According to r2SCAN meta-GGA, a neutral Al-on-Sn antisite (site 3 of 3) in Sr2Ag3AlSn4 in P-4m2 (30-atom cell) has a mean outward displacement of first-shell atoms from the defect site of -0.174 Å and a maximum host-atom displacement of 0.256 Å.

At the r2SCAN+D3(BJ) level, a neutral As vacancy (3-fold site) in As3Se2 in R-3m (35-atom cell) shows a mean outward displacement of first-shell atoms from the defect site of 0.300 Å and a maximum host-atom displacement of 0.605 Å.

According to r2SCAN meta-GGA, a neutral vacancy on the Ni sublattice (VNi) (site 2 of 3) in Ni6Sb in P4/mmm (28 atoms per supercell) has a mean outward displacement of first-shell atoms from the defect site of -0.039 Å and a maximum host-atom displacement of 0.052 Å.

At the r2SCAN meta-GGA level, a neutral Ir vacancy in Ti3Ir in Fm-3m (32-atom cell) shows a mean outward displacement of first-shell atoms from the defect site of -0.155 Å and a maximum host-atom displacement of 0.288 Å.

At the r2SCAN meta-GGA level, a neutral vacancy on the In sublattice (VIn) (site 2 of 4) in In2GaP2As in Pm (24 atoms per supercell) shows a mean outward displacement of first-shell atoms from the defect site of -0.124 Å and a maximum host-atom displacement of 0.237 Å.

At the r2SCAN+D3(BJ) level, a neutral Ga-on-In antisite (site 1 of 5) in In5Ga3Te4Se4 in Cm (48-atom cell) shows a mean outward displacement of first-shell atoms from the defect site of -0.142 Å and a maximum host-atom displacement of 0.189 Å.

According to DFT (PBEsol), a neutral vacancy on the O sublattice (VO) (4-fold site) in LiNi2IO6 in R3 (40 atoms per supercell) has a mean outward displacement of first-shell atoms from the defect site of 0.093 Å and a maximum host-atom displacement of 0.410 Å.

According to r2SCAN meta-GGA, a neutral vacancy on the Zn sublattice (VZn) (4-fold site) in Zr2Zn3 in P4/mbm (30 atoms per supercell) has a mean outward displacement of first-shell atoms from the defect site of -0.086 Å and a maximum host-atom displacement of 0.113 Å.